Simulation summary

With the Boltzmann equation for a metal (on r2SCAN's electron-phonon coupling, with PBEsol's spin-orbit correction), we obtain for tetragonal AlMo2Tc3W in P4/mmm (spin-orbit: if heavy) an intrinsic (phonon-limited) resistivity ρ_e-ph at room temperature (r²SCAN plus SOC correction, if any) of 21.31 μΩ·cm, an electron-phonon resistivity at room temperature along the direction of highest conductivity of 15.05 μΩ·cm, a maximum-to-minimum directional resistivity ratio of 8.38, a r2SCAN electron mean free path at room temperature, including any spin-orbit correction of 12.4 nm, a τ_Drude (300 K, r2SCAN, SOC-corrected where applicable) of 15.4 fs and a line resistivity at 8 nm linewidth and 300 K (square cross-section, r2SCAN with any spin-orbit coupling correction) of 25.5 μΩ·cm. With phonons alone in r2SCAN, at 300 K, we obtain for cubic Co4Li3Si8 in Pm-3m (spin-orbit: if heavy) an intrinsic (phonon-limited) resistivity ρ_e-ph at room temperature (r²SCAN plus SOC correction, if any) of 9.62 μΩ·cm and a r2SCAN electron mean free path at room temperature, including any spin-orbit correction of 27.6 nm. Calculations on orthorhombic B2Cr2Si in Cmmm (spin-orbit: if heavy) with phonons alone in r2SCAN, at 300 K yield an intrinsic (phonon-limited) resistivity ρ_e-ph at room temperature (r²SCAN plus SOC correction, if any) of 15.70 μΩ·cm and a r2SCAN electron mean free path at room temperature, including any spin-orbit correction of 12.8 nm. With phonons alone in r2SCAN, at 300 K, we obtain for ScZr3Ru4 in Im-3m (spin-orbit: if heavy) an intrinsic (phonon-limited) resistivity ρ_e-ph at room temperature (r²SCAN plus SOC correction, if any) of 3.87 μΩ·cm and a r2SCAN electron mean free path at room temperature, including any spin-orbit correction of 41.4 nm. Calculations on trigonal N3YZr2 in P-3m1 (spin-orbit: if heavy) with phonons alone in r2SCAN, at 300 K yield an intrinsic (phonon-limited) resistivity ρ_e-ph at room temperature (r²SCAN plus SOC correction, if any) of 18.88 μΩ·cm and a r2SCAN electron mean free path at room temperature, including any spin-orbit correction of 6.4 nm. With phonons alone in r2SCAN, at 300 K, we obtain for orthorhombic GeNTi3 in Cmcm (spin-orbit: if heavy) an intrinsic (phonon-limited) resistivity ρ_e-ph at room temperature (r²SCAN plus SOC correction, if any) of 30.74 μΩ·cm and a r2SCAN electron mean free path at room temperature, including any spin-orbit correction of 5.7 nm. With phonons alone in r2SCAN, at 300 K, we obtain for trigonal Li7Si2 in P-3m1 (spin-orbit: if heavy) an intrinsic (phonon-limited) resistivity ρ_e-ph at room temperature (r²SCAN plus SOC correction, if any) of 23.22 μΩ·cm and a r2SCAN electron mean free path at room temperature, including any spin-orbit correction of 9.7 nm. Calculations on tetragonal AlCu8 in I4/mmm (spin-orbit: if heavy) with phonons alone in r2SCAN, at 300 K yield an intrinsic (phonon-limited) resistivity ρ_e-ph at room temperature (r²SCAN plus SOC correction, if any) of 3.29 μΩ·cm and a r2SCAN electron mean free path at room temperature, including any spin-orbit correction of 24.3 nm. With phonons alone in r2SCAN, at 300 K, we obtain for Sr2Y3N4 in R-3m (spin-orbit: if heavy) an intrinsic (phonon-limited) resistivity ρ_e-ph at room temperature (r²SCAN plus SOC correction, if any) of 7.39 μΩ·cm and a r2SCAN electron mean free path at room temperature, including any spin-orbit correction of 106.0 nm. Calculations on hexagonal B2InMg2 in P-6m2 (spin-orbit: if heavy) with phonons alone in r2SCAN, at 300 K yield an intrinsic (phonon-limited) resistivity ρ_e-ph at room temperature (r²SCAN plus SOC correction, if any) of 8.58 μΩ·cm and a r2SCAN electron mean free path at room temperature, including any spin-orbit correction of 22.2 nm. With the Boltzmann equation for a metal (on r2SCAN's electron-phonon coupling, with PBEsol's spin-orbit correction), we obtain for rhombohedral AsLa2Te in R-3m (spin-orbit: if heavy) an intrinsic (phonon-limited) resistivity ρ_e-ph at room temperature (r²SCAN plus SOC correction, if any) of 29.14 μΩ·cm, a lowest principal value of ρ_e-ph at room temperature from r2SCAN with any correction for spin-orbit interaction of 26.65 μΩ·cm, a maximum-to-minimum directional resistivity ratio from r2SCAN with any spin-orbit coupling correction of 1.35, a r2SCAN electron mean free path at room temperature, including any spin-orbit correction of 8.2 nm, a Drude scattering time τ at room temperature of 13.3 fs and a line resistivity at 8 nm linewidth and 300 K (square cross-section, r2SCAN with any spin-orbit coupling correction) of 53.0 μΩ·cm. Calculations on Mg2In in P-62m (spin-orbit: if heavy) with phonons alone in r2SCAN, at 300 K yield an intrinsic (phonon-limited) resistivity ρ_e-ph at room temperature (r²SCAN plus SOC correction, if any) of 13.07 μΩ·cm and a r2SCAN electron mean free path at room temperature, including any spin-orbit correction of 11.5 nm. With the Boltzmann equation for a metal (on r2SCAN's electron-phonon coupling, with PBEsol's spin-orbit correction), we obtain for Cs2Au3Zn3 in R-3m (spin-orbit: if heavy) an intrinsic (phonon-limited) resistivity ρ_e-ph at room temperature (r²SCAN plus SOC correction, if any) of 36.17 μΩ·cm, an electron-phonon resistivity at room temperature along the direction of highest conductivity of 24.78 μΩ·cm, a maximum-to-minimum directional resistivity ratio of 17.97, a r2SCAN electron mean free path at room temperature, including any spin-orbit correction of 7.9 nm, a τ_Drude (300 K, r2SCAN, SOC-corrected where applicable) of 8.6 fs and a line resistivity at 8 nm linewidth and 300 K (square cross-section, r2SCAN with any spin-orbit coupling correction) of 40.0 μΩ·cm. Calculations on cubic HfOs2Ti in Fm-3m (spin-orbit: if heavy) with the Boltzmann equation for a metal (on r2SCAN's electron-phonon coupling, with PBEsol's spin-orbit correction) yield an intrinsic (phonon-limited) resistivity ρ_e-ph at room temperature (r²SCAN plus SOC correction, if any) of 7.40 μΩ·cm, a lowest principal value of ρ_e-ph at room temperature from r2SCAN with any correction for spin-orbit interaction of 7.40 μΩ·cm, a maximum-to-minimum directional resistivity ratio from r2SCAN with any spin-orbit coupling correction of 1.00, a r2SCAN electron mean free path at room temperature, including any spin-orbit correction of 69.8 nm, a τ_Drude (300 K, r2SCAN, SOC-corrected where applicable) of 79.1 fs and a line resistivity at 8 nm linewidth and 300 K (square cross-section, r2SCAN with any spin-orbit coupling correction) of 48.8 μΩ·cm. With phonons alone in r2SCAN, at 300 K, we obtain for orthorhombic GeSiY in Cmcm (spin-orbit: if heavy) an intrinsic (phonon-limited) resistivity ρ_e-ph at room temperature (r²SCAN plus SOC correction, if any) of 29.57 μΩ·cm and a r2SCAN electron mean free path at room temperature, including any spin-orbit correction of 4.9 nm. Calculations on cubic CaH3Rh in Pm-3m (spin-orbit: if heavy) with phonons alone in r2SCAN, at 300 K yield an intrinsic (phonon-limited) resistivity ρ_e-ph at room temperature (r²SCAN plus SOC correction, if any) of 1.93 μΩ·cm and a r2SCAN electron mean free path at room temperature, including any spin-orbit correction of 69.0 nm. Calculations on orthorhombic B2CTh in Pmma (spin-orbit: if heavy) with the Boltzmann equation for a metal (on r2SCAN's electron-phonon coupling, with PBEsol's spin-orbit correction) yield an intrinsic (phonon-limited) resistivity ρ_e-ph at room temperature (r²SCAN plus SOC correction, if any) of 17.20 μΩ·cm, a lowest principal value of ρ_e-ph at room temperature from r2SCAN with any correction for spin-orbit interaction of 13.28 μΩ·cm, a maximum-to-minimum directional resistivity ratio from r2SCAN with any spin-orbit coupling correction of 1.65, a r2SCAN electron mean free path at room temperature, including any spin-orbit correction of 14.5 nm, a Drude scattering time τ at room temperature of 20.6 fs and a line resistivity at 8 nm linewidth and 300 K (square cross-section, r2SCAN with any spin-orbit coupling correction) of 28.0 μΩ·cm. With the Boltzmann equation for a metal (on r2SCAN's electron-phonon coupling, with PBEsol's spin-orbit correction), we obtain for cubic O3Os in Pm-3m (spin-orbit: if heavy) an intrinsic (phonon-limited) resistivity ρ_e-ph at room temperature (r²SCAN plus SOC correction, if any) of 5.75 μΩ·cm, a lowest principal value of ρ_e-ph at room temperature from r2SCAN with any correction for spin-orbit interaction of 5.75 μΩ·cm, a maximum-to-minimum directional resistivity ratio from r2SCAN with any spin-orbit coupling correction of 1.00, a r2SCAN electron mean free path at room temperature, including any spin-orbit correction of 17.2 nm, a τ_Drude (300 K, r2SCAN, SOC-corrected where applicable) of 23.2 fs and a line resistivity at 8 nm linewidth and 300 K (square cross-section, r2SCAN with any spin-orbit coupling correction) of 11.0 μΩ·cm. With phonons alone in r2SCAN, at 300 K, we obtain for V-phase AlSc2Si2 (spin-orbit: if heavy) an intrinsic (phonon-limited) resistivity ρ_e-ph at room temperature (r²SCAN plus SOC correction, if any) of 26.75 μΩ·cm and a r2SCAN electron mean free path at room temperature, including any spin-orbit correction of 9.0 nm. Calculations on rhombohedral As2C2Th3Y in R-3m (spin-orbit: if heavy) with the Boltzmann equation for a metal (on r2SCAN's electron-phonon coupling, with PBEsol's spin-orbit correction) yield an intrinsic (phonon-limited) resistivity ρ_e-ph at room temperature (r²SCAN plus SOC correction, if any) of 116.84 μΩ·cm, a lowest principal value of ρ_e-ph at room temperature from r2SCAN with any correction for spin-orbit interaction of 83.87 μΩ·cm, a maximum-to-minimum directional resistivity ratio from r2SCAN with any spin-orbit coupling correction of 6.51, a r2SCAN electron mean free path at room temperature, including any spin-orbit correction of 3.3 nm, a τ_Drude (300 K, r2SCAN, SOC-corrected where applicable) of 6.4 fs and a line resistivity at 8 nm linewidth and 300 K (square cross-section, r2SCAN with any spin-orbit coupling correction) of 108.5 μΩ·cm. Calculations on orthorhombic GaSi2Y2 in Immm (spin-orbit: if heavy) with phonons alone in r2SCAN, at 300 K yield an intrinsic (phonon-limited) resistivity ρ_e-ph at room temperature (r²SCAN plus SOC correction, if any) of 27.34 μΩ·cm and a r2SCAN electron mean free path at room temperature, including any spin-orbit correction of 6.3 nm. Calculations on Nb3Tc4Ga2 in I4/mmm (spin-orbit: if heavy) with phonons alone in r2SCAN, at 300 K yield an intrinsic (phonon-limited) resistivity ρ_e-ph at room temperature (r²SCAN plus SOC correction, if any) of 16.05 μΩ·cm and a r2SCAN electron mean free path at room temperature, including any spin-orbit correction of 14.0 nm. With phonons alone in r2SCAN, at 300 K, we obtain for rhombohedral O3Sr4 in R-3m (spin-orbit: if heavy) an intrinsic (phonon-limited) resistivity ρ_e-ph at room temperature (r²SCAN plus SOC correction, if any) of 63.11 μΩ·cm and a r2SCAN electron mean free path at room temperature, including any spin-orbit correction of 7.7 nm. Calculations on Sc3NiC4 in Immm (spin-orbit: if heavy) with phonons alone in r2SCAN, at 300 K yield an intrinsic (phonon-limited) resistivity ρ_e-ph at room temperature (r²SCAN plus SOC correction, if any) of 34.53 μΩ·cm and a r2SCAN electron mean free path at room temperature, including any spin-orbit correction of 9.4 nm.